## Bi24CrSb7Te48 [Cm]
r²SCAN+rVV10 results
remark: the magnetic order is undecided
net magnetic moment: 0.0 μB per atom

## tetragonal ZrOS [P4/nmm]
HSE06+D3 results
net magnetic moment: 0.0 μB per atom

## Sc4HgS2 [Cmcm]
DFT (r2SCAN) results
net magnetic moment: 0.0 μB per atom

## La2TeI2 [R-3m]
r²SCAN+rVV10 results
net magnetic moment: 0.0 μB per atom

## HfTiO4 [P2/c]
r²SCAN+rVV10 results
net magnetic moment: 0.0 μB per atom

## Al7Ge8SbO28 [P1]
hybrid DFT (HSE06) results
net magnetic moment: 0.0 μB per atom

## BaPtP [P2_13]
DFT (r2SCAN) results
net magnetic moment: 0.0 μB per atom

## Pr24Mg7In [P4/mmm]
DFT (r2SCAN) results
remark: 4f moments left out
net magnetic moment: 0.0 μB per atom